DFT results

Ti5Ge3 in contact with Ge(111) was studied in r2SCAN, where its energy per unit interface area equals 1.05 J/m2. Ba2MgWO6(100) deposited on SrBi2Ta2O9(100) was studied in r2SCAN+rVV10 with HSE06 band edges, where its valence-band edge of the film above that of the substrate equals -0.0556 eV and its conduction-band edge of the film above that of the substrate equals 0.498 eV.